formula & system & method & remark & result \\
\hline
the reaction Ru(MeCp)2* → Ru(cyclo[C(CH2)CHCHCHCH])(MeCp)* + H* on Ru(0001) precovered with 7.5 O per nm² & 1.59 nm² cell & harmonic transition-state theory on optB88-vdW//rev-vdW-DF2 & the same calculation in rev-vdW-DF2 missed its lab check on clean surfaces' barriers; the barrier may be too high, as the path starts above the reactants' lowest state; may be too fast, as any rise to the separated fragments isn't counted & log10 k$_{fwd}$ (s⁻¹) at 200 °C 3.2; log10 k$_{fwd}$ (s⁻¹) at 300 °C 4.9; log10 k$_{fwd}$ (s⁻¹) at 400 °C 6.1 \\
H-transfer step AlH$_{3}$(N(CH$_{3}$)$_{3}$)* → AlH$_{2}$(N(CH$_{3}$)$_{3}$)* + H* on Mo(110) carrying 5.3 preadsorbed I per nm² & surface cell area 1.12 nm² & harmonic transition-state theory on r2SCAN+rVV10//rev-vdW-DF2 & the same calculation in rev-vdW-DF2 missed its lab check on clean surfaces' barriers; it may split as it lands; may be too fast, as any rise to the separated fragments isn't counted & log10 k$_{fwd}$ (s⁻¹) at 200 °C 10.9; log10 k$_{fwd}$ (s⁻¹) at 300 °C 11.3; log10 k$_{fwd}$ (s⁻¹) at 400 °C 11.7 \\
reaction Al(iPr-amd)* → Al* + iPr-amd* on Al/Cu-terminated θ-CuAl2(101) & iPr-amd: N,N'-diisopropylacetamidinate & harmonic transition-state theory on r2SCAN+rVV10//rev-vdW-DF2 & the same calculation in rev-vdW-DF2 missed its lab check on barriers; the saddle has no imaginary mode on a rigid slab; the surface itself rearranges & log10 k$_{fwd}$ (s⁻¹) at 200 °C 4.4; log10 k$_{fwd}$ (s⁻¹) at 300 °C 5.7; log10 k$_{fwd}$ (s⁻¹) at 400 °C 6.6; common logarithm of the rate constant of the back reaction in s⁻¹ per site, at 300 °C and unit coverages 6.1 \\
the reaction Ni(CH2CHCH2)(Cp)* → Ni(Cp)* + CH2CHCH2* on Ni/Si-terminated NiSi(111) precovered with 2.6 Si per nm² & 1.16 nm² cell & harmonic transition-state theory on r2SCAN+rVV10//rev-vdW-DF2 & the same calculation in rev-vdW-DF2 missed its lab check on clean surfaces' barriers; may be too fast, as any rise to the separated fragments isn't counted & log10 k$_{fwd}$ (s⁻¹) at 200 °C 9.4; log10 k$_{fwd}$ (s⁻¹) at 300 °C 10.1; log10 k$_{fwd}$ (s⁻¹) at 400 °C 10.6 \\
reaction Al(iPr-amd)(CH3)* → Al(CH3)* + iPr-amd* on Al/Cu-terminated η2-CuAl(001) (axes b < c < a) & iPr-amd: N,N'-diisopropylacetamidinate & harmonic transition-state theory on r2SCAN+rVV10//rev-vdW-DF2 & the same calculation in rev-vdW-DF2 missed its lab check on barriers; the barrier may be far too high, as the path may not begin at the reactant's lowest pose & log10 k$_{fwd}$ (s⁻¹) at 200 °C -2.2; log10 k$_{fwd}$ (s⁻¹) at 300 °C 0.8; log10 k$_{fwd}$ (s⁻¹) at 400 °C 2.8; common logarithm of the rate constant of the back reaction in s⁻¹ per site, at 300 °C and unit coverages 2.8 \\
reaction Rh(EtCp)(cod)* → Rh(cod)* + (EtCp)* on Rh(211) precovered with 7.9 O per nm² & 1.78 nm² cell, cod: 1,5-cyclooctadiene & harmonic transition-state theory on rev-vdW-DF2 & this method missed its lab check on clean surfaces' barriers; may be too fast, as any rise to the separated fragments isn't counted & log10 k$_{fwd}$ (s⁻¹) at 200 °C 2.1; log10 k$_{fwd}$ (s⁻¹) at 300 °C 4.0; log10 k$_{fwd}$ (s⁻¹) at 400 °C 5.3 \\
the reaction Ir(MeCp)(cod)* → Ir(MeCp)* + cod* on Ir(111) precovered with 5.6 CO per nm² & 1.61 nm² cell, cod: 1,5-cyclooctadiene & harmonic transition-state theory on rev-vdW-DF2 & this method missed its lab check on clean surfaces' barriers; a lower path, on which other bonds change too, may exist; DFT didn't follow the whole path; may be too fast, as any rise to the separated fragments isn't counted & log10 k$_{fwd}$ (s⁻¹) at 200 °C -5.7; log10 k$_{fwd}$ (s⁻¹) at 300 °C -2.2; log10 k$_{fwd}$ (s⁻¹) at 400 °C 0.3; log₁₀ of the reaction probability per gas-surface collision at 300 °C, without blocking by the layer -11.6 \\
the reaction NiCp(NO)* → Ni(Cp)* + NO* on Al/Ni-terminated NiAl(110) precovered with 12.8 Al per nm² & 0.94 nm² cell & harmonic transition-state theory on rev-vdW-DF2 & this method missed its lab check on clean surfaces' barriers; the surface itself rearranges; may be too fast, as any rise to the separated fragments isn't counted & log10 k$_{fwd}$ (s⁻¹) at 200 °C 4.3; log10 k$_{fwd}$ (s⁻¹) at 300 °C 5.7; log10 k$_{fwd}$ (s⁻¹) at 400 °C 6.7; log10 γ at 300 °C, γ = reaction probability per gas-surface collision 0.0 \\